{"compound": "triclinic SiGe", "space_group": "P1", "method": "HSE03", "computed width of the largest electronic gap close to EF [eV]": 0.950, "computed energy separation between the highest filled and lowest empty states [eV]": 0.950, "experiment": "Si0.5Ge0.5 (alloy, amorphous): optical gap 1.45 eV (film, hydrogenated a-Si,Ge:H, about 50 at.% Ge, glow discharge, Tauc plot)"}
{"compound": "rhombohedral GaAlO3", "space_group": "R-3", "system": "lead substitutional on gallium (Pb_Ga), site fraction 1/8", "method": "PBE+D3", "remark": "doubtful: it includes the strain energy of another functional's geometry", "substitutional energy [eV]": 4.55}
{"compound": "InAlSe2", "system": "sheet", "method": "revPBE+D3(BJ)", "remark": "doubtful", "electron affinity (EA) [eV]": 4.09}
{"compound": "tetragonal Pb2SSe", "space_group": "P4/nmm", "system": "(100) surface, 8.5 Å thin film", "method": "LAK", "ionization potential (IP) [eV]": 4.72}
{"compound": "HfNbVTiO8", "space_group": "Pmmm", "method": "HSE", "net spin moment [μ_B/atom]": 0.16}
{"compound": "trigonal CoNiCu", "space_group": "P3m1", "method": "EAM (force field)", "C44 [GPa]": 60.00, "isotropic Poisson ratio (VRH)": 0.302, "isotropic aggregate VP [km/s]": 5.280, "isotropic aggregate VS [km/s]": 2.810, "Debye temperature derived from elastic moduli [K]": 417.0}
{"compound": "Fe2P-type Pd2Ge", "system": "(10-10) surface, 5.8 Å thin film", "method": "GGA-PBEsol", "surface formation energy [J m-2]": 1.56}
{"compound": "Sn3SSe2", "space_group": "P-3m1", "system": "(10-10) surface, 14.4 Å film", "method": "LAK", "ionization potential (IP) [eV]": 4.36}
{"compound": "hexagonal NbWS4", "space_group": "P-6m2", "system": "bismuth substitutional on niobium (Bi_Nb), site fraction 1/4", "method": "rVV10", "lattice constant a [Å]": 3.357, "c-axis length [Å]": 12.36, "average distance from the impurity site to the 6 nearest atoms [Å]": 2.701, "change in cell volume per atom [%]": 4.294}
{"compound": "tetragonal LaRu2P2", "space_group": "I4/mmm", "system": "tellurium substitutional on phosphorus (Te_P), site fraction 1/10", "method": "r²SCAN", "lattice constant a [Å]": 4.050, "c-axis length [Å]": 11.13, "average distance from the impurity site to the 4 nearest atoms [Å]": 2.612, "change in cell volume per atom [%]": 2.800}
{"compound": "trigonal Ge3SSeTe", "space_group": "P3m1", "system": "(11-20) surface, 9.9 Å thin film", "method": "r²SCAN", "ionization potential (IP) [eV]": 4.75}
{"compound": "triclinic Cd6Hg2MgZnSe10", "space_group": "P1", "method": "HSE06@PBE", "computed VBM–CBM gap [eV]": 1.20}
{"compound": "CsBa2", "space_group": "P63/mmc", "method": "MACE-MPA-0 (machine-learned potential)", "cell volume per atom [Å³ per atom]": 79.9}
{"compound": "monoclinic Ir2PtNiSi4", "space_group": "Pm", "system": "neutral missing platinum atom (v_Pt), 32-atom supercell, elemental reference states", "method": "PET-OMat-S (machine-learned potential)", "energy of formation [eV]": 2.63}
{"compound": "MoTe2 (molybdenum ditelluride)", "system": "2D slab", "method": "PBE0@PBE", "electron affinity (EA) [eV]": 3.15}
{"compound": "CuAu-ordered InAlAs2", "system": "at a (001) biaxial strain of +2%", "method": "GGA-PBE", "lattice constant a [Å]": 4.290, "c-axis length [Å]": 5.835}
{"compound": "TiClF", "space_group": "P63/mmc", "system": "(11-20) surface, 8.1 Å film", "method": "r²SCAN", "electron affinity (EA) [eV]": 3.82}
{"compound": "trigonal TaVC", "space_group": "P3m1", "system": "(11-20) surface, 7.6 Å thin film", "method": "PW91", "work function φ [eV]": 3.61}
{"compound": "M-yttrium tantalate", "space_group": "C2/c", "method": "r2SCAN+D3(BJ)-ATM", "remark": "doubtful", "CBM effective mass [m₀]": 1.37}
{"compound": "tetragonal In4SbAs2P", "space_group": "P-42m", "method": "DFT-LDA", "bulk modulus K [GPa]": 58}
{"compound": "monoclinic Ta3GeSi5", "space_group": "C2", "system": "(001) surface, 13.2 Å thin film", "method": "PET-MAD-S 1.6 (machine-learned potential)", "surface formation energy [J m-2]": 2.30}
{"compound": "trigonal NiZnGa2", "space_group": "P-3m1", "system": "(10-10) surface, 10.0 Å thin film", "method": "GGA-PBEsol", "D(EF) [states/eV per atom]": 0.421}
{"compound": "rhombohedral BiSbSTe2", "space_group": "R3m", "method": "PET-OMAD-S+D3(BJ) (machine-learned potential)", "bulk modulus K [GPa]": 49}
{"compound": "trigonal Hf2TiC3", "space_group": "P-3m1", "system": "manganese substitutional on titanium (Mn_Ti), site fraction 1/4", "method": "r2SCAN+rVV10", "remark": "doubtful: it includes the strain energy of another functional's geometry", "substitutional energy [eV]": 2.76}
{"compound": "orthorhombic Al3P2As", "space_group": "Imm2", "system": "(100) surface, 7.8 Å thin film", "method": "DFT-LDA", "ionization potential (IP) [eV]": 5.80}
{"compound": "ZrSnSe2S2", "system": "sheet", "method": "GGA-PBEsol", "remark": "doubtful: it includes the strain energy of another functional's geometry", "alloy formation energy referenced to the corresponding ZrSnSe4 and ZrSnS4 sheets [meV atom⁻¹]": 15.63}
{"compound": "rhombohedral Hg4ZnS5", "space_group": "R3m", "system": "(11-20) surface, 4.2 Å thin film", "method": "DFT-LDA", "electron affinity (EA) [eV]": 4.45}
{"compound": "orthorhombic HfZrTiN3", "space_group": "Imm2", "system": "(010) surface, 6.7 Å thin film", "method": "GGA-PBE", "surface formation energy [J m-2]": 1.33}
{"compound": "potassium nitrate phase IV", "space_group": "Pnma", "system": "(010) surface, 5.3 Å thin film", "method": "HSE", "computed VBM–CBM gap [eV]": 5.52}
{"compound": "WGeSi", "space_group": "Fmm2", "system": "neutral Ge vacancy (next to 2 Ge, 3 Si and 5 W), 27-atom cell", "method": "GGA-PBE", "mean radial shift ⟨Δr⟩ of the defect's first neighbours (negative if inward) [Å]": -0.033, "greatest distance moved by any host atom [Å]": 0.195}
{"compound": "CrOBr", "system": "sheet", "method": "DFT-LDA", "net spin moment [μ_B/atom]": 1.00}
{"compound": "trigonal GaAlTe2", "space_group": "P3m1", "system": "2D slab, 1L", "method": "PBE+D3(BJ)", "heat of formation [eV atom⁻¹]": -0.24}